DFT results

NbSiC2 in P3m1, N atom occupying a C lattice site (site 1 of 6), dopant: N, 16.7% by revPBE => near-Fermi-level density of states (DOS, window half-width ≈ 0.4 eV) 0.402 states/eV per atom
La3GaBr3 in Pm-3m, S substituting for Br, 1 in 12 by DFT (LDA) => near-Fermi-level density of states (DOS, window half-width ≈ 0.4 eV) 0.256 states/eV per atom
Hf2ZrC2N in P3m1, neutral Zr monovacancy, biaxially strained by +2.4% in the (0001) plane, cell of 24 atoms by DFT-PBEsol => near-Fermi-level density of states (DOS, window half-width ≈ 0.4 eV) 0.244 states/eV per atom
CdSn5O6 in Pmm2 by DFT-r2SCAN => near-Fermi-level density of states (DOS, window half-width ≈ 0.4 eV) 0.111 states/eV per atom
ZrTi4N5 in C2/m, Sn atom occupying a Ti lattice site (site 2 of 2), on 1 of 12 sublattice sites by r²SCAN+rVV10 => near-Fermi-level density of states (DOS, window half-width ≈ 0.4 eV) 0.386 states/eV per atom
fluorite-type AuGa2, neutral H in an interstitial position, supercell of 24 atoms by DFT (LDA) => near-Fermi-level density of states (DOS, window half-width ≈ 0.4 eV) 0.274 states/eV per atom
KNi2In9 in P6/mmm by DFT-PBE => near-Fermi-level density of states (DOS, window half-width ≈ 0.4 eV) 0.372 states/eV per atom
Hf3Zr2N5 in C2/m, O atom occupying a N lattice site (next to 6 Hf), on 1 of 15 sublattice sites by DFT-PBE => near-Fermi-level density of states (DOS, window half-width ≈ 0.4 eV) 0.322 states/eV per atom
MoIr in R-3m, neutral H interstitial, 32-atom cell by r²SCAN+SOC => near-Fermi-level density of states (DOS, window half-width ≈ 0.4 eV) 0.763 states/eV per atom
SrCaZr2Al8 in Cm, neutral Al self-interstitial, supercell of 36 atoms by r²SCAN+SOC => near-Fermi-level density of states (DOS, window half-width ≈ 0.4 eV) 0.379 states/eV per atom
Ti2NbN3 in P-1, neutral Ti monovacancy (site 1 of 2), supercell of 24 atoms by DFT (LDA) => near-Fermi-level density of states (DOS, window half-width ≈ 0.4 eV) 0.374 states/eV per atom
TiTaSi2 in P-6m2, neutral Ti vacancy, 36-atom cell by r²SCAN+D3(BJ) => near-Fermi-level density of states (DOS, window half-width ≈ 0.4 eV) 0.540 states/eV per atom
molybdenum mononitride in P6_3/mmc by DFT-PBE => near-Fermi-level density of states (DOS, window half-width ≈ 0.4 eV) 0.401 states/eV per atom
RuPd2NiGe2 in P-4m2, neutral antisite Ru on the Ni sublattice, supercell of 24 atoms by DFT-r2SCAN => near-Fermi-level density of states (DOS, window half-width ≈ 0.4 eV) 0.746 states/eV per atom
HfTi2N3 in P-3m1, neutral Ti vacancy (site 3 of 3), 48-atom cell by DFT-PBEsol => near-Fermi-level density of states (DOS, window half-width ≈ 0.4 eV) 0.370 states/eV per atom
SnPtSSe3 in P3m1, neutral S interstitial, 24-atom cell by DFT-r2SCAN => near-Fermi-level density of states (DOS, window half-width ≈ 0.4 eV) 0.118 states/eV per atom